First-principles data

Sn2Cu3Co3 (R-3m); DFT-PBE; DOS near EF (about ±0.2 eV) 0.617 states/eV per atom; spin polarization around the Fermi energy -38.31 %; maximum spin magnetic moment on a single atom 1.504 μ_B
CdSnSe2 (P4mm); DFT-PBE; DOS near EF (about ±0.2 eV) 0.208 states/eV per atom; avg. Fermi velocity vF 4.381 10⁵ m/s
ScInO3 (Pm-3m); DFT-r2SCAN; DOS near EF (about ±0.2 eV) 0.408 states/eV per atom
Ti3MoCN (Imm2), -1.5% uniaxial strain along [010]; DFT-r2SCAN; DOS near EF (about ±0.2 eV) 0.487 states/eV per atom; E_strained − E_unstrained 3.402 meV/atom; stress along the uniaxial loading direction (positive for tension) -5.060 GPa
nickel (Fm-3m); DFT (LDA); DOS near EF (about ±0.2 eV) 1.715 states/eV per atom; avg. Fermi velocity vF 2.786 10⁵ m/s; spin polarization around the Fermi energy -78.07 %; maximum spin magnetic moment on a single atom 0.597 μ_B; G_VRH 118.8 GPa; Young's modulus (Voigt–Reuss–Hill average) 310.1 GPa; vs measured: ordered moment 0.6 μB (fcc, for Ni, 0 K, neutron diffraction), shear modulus 77 GPa (approximate), Young's modulus 210 GPa (298 K)
B2 titanium aluminide (Pm-3m); DFT-r2SCAN; DOS near EF (about ±0.2 eV) 0.955 states/eV per atom; avg. Fermi velocity vF 3.148 10⁵ m/s; relative total energy (P-6m2 phase taken as zero) -39.15 meV/atom
Pb3CdSeTe3 (P4/mmm); DFT-PBE (remark: doubtful); DOS near EF (about ±0.2 eV) 0.083 states/eV per atom
CsCl-type WTa; DFT-PBE; DOS near EF (about ±0.2 eV) 0.731 states/eV per atom; avg. Fermi velocity vF 6.771 10⁵ m/s; G_VRH 71.60 GPa; Young's modulus (Voigt–Reuss–Hill average) 195.9 GPa; relative total energy (Cmmm phase taken as zero) -35.72 meV/atom; νH 0.368
AlB2-type vanadium diboride, -0.8% uniaxial deformation along [1-100]; DFT-PBEsol; DOS near EF (about ±0.2 eV) 0.392 states/eV per atom; avg. Fermi velocity vF 5.048 10⁵ m/s; E_strained − E_unstrained 0.991 meV/atom; stress along the uniaxial loading direction (positive for tension) -5.295 GPa
MoReS4, sheet, +3% biaxial strain in its plane; DFT (LDA); DOS near EF (about ±0.2 eV) 0.572 states/eV per atom; E_strained − E_unstrained 17.31 meV/atom; average in-plane stress (tensile positive) 2.743 N/m
Nb3TaCN3 (Pmm2), uniaxially strained by +1% along [001], zero transverse strain; rVV10; DOS near EF (about ±0.2 eV) 0.380 states/eV per atom
Fe3Sb (Pm-3m); DFT-PBE; DOS near EF (about ±0.2 eV) 0.861 states/eV per atom; avg. Fermi velocity vF 3.204 10⁵ m/s; spin polarization around the Fermi energy -40.66 %; maximum spin magnetic moment on a single atom 2.501 μ_B